Calculated properties

Task: estimate the r2SCAN+D3(BJ) result for C5H4Br2OS2 in C2/c (at 4 GPa) (remark: without LO-TO splitting).
Answer: highest Γ-point phonon frequency 3229 1/cm